{"compound": "KMgAsTe3", "space_group": "P21/m", "method": "r2SCAN+rVV10", "V/N [Å^3/atom]": 33.1}
{"compound": "tetragonal Al8Si", "space_group": "I4/mmm, #139", "method": "r2SCAN", "V/N [Å^3/atom]": 15.6}
{"compound": "NiSb2Se4", "space_group": "C2/m", "method": "r2SCAN+rVV10", "V/N [Å^3/atom]": 24.8}
{"compound": "monoclinic KNaRhO3", "space_group": "C2/m, #12", "method": "r2SCAN", "V/N [Å^3/atom]": 12.5}
{"compound": "triclinic C14H30CoN2O16", "space_group": "P-1, #2", "method": "r2SCAN+U+rVV10", "V/N [Å^3/atom]": 8.0}
{"compound": "triclinic C30H24CoN4O8", "space_group": "P-1, #2", "method": "r2SCAN+rVV10", "V/N [Å^3/atom]": 9.4}
{"compound": "trigonal Ba2YMn2F11", "space_group": "P3_2, #145", "method": "r2SCAN+U", "V/N [Å^3/atom]": 15.0}
{"compound": "monoclinic CsKLiH3", "space_group": "P2_1/m, #11", "method": "r2SCAN", "V/N [Å^3/atom]": 23.6}